{"formula": "monoclinic TaNb3Ru6", "sg": "P21/m", "xc": "r²SCAN", "maximum ρλ over the transport axes [×10⁻¹⁶ Ω m²]": 24.2}
{"formula": "rhombohedral Ba2Pd6GaB", "sg": "R-3m", "xc": "r²SCAN", "maximum ρλ over the transport axes [×10⁻¹⁶ Ω m²]": 26.3}